| Crystal | Symmetry | Theory | Formation energy from the elements [eV atom⁻¹] |
|---|---|---|---|
| Gd2ThO2S3 | I4mm | r2SCAN meta-GGA | -3.05 |